Computed values

Compound	Symmetry	Functional	Remark	Energy relative to the I4/mmm order [meV/atom]
YSc2AlN4	I-4m2	GGA-PBEsol	-	35.40
Sc3AlN4	P2/c	MACE-MPA-0 (machine-learned potential)	-	-24.85
SnCd2F6	Cmcm	r2SCAN+rVV10	doubtful: it includes the strain energy of another functional's geometry	-2.579
In3PSb2	Cmmm	SCAN	doubtful: it includes the strain energy of another functional's geometry	12.85